## m-ZrO2, Nb_Zr-Sc_Zr associate, -1 charge state, S = 1/2, symmetry close to C1
HSE06 results
net spin on all the Nb atoms: 0.77 electrons
net spin on all the O atoms: 0.18 electrons
net spin on all the Sc atoms: 0.00 electrons
net spin on all the Zr atoms: 0.04 electrons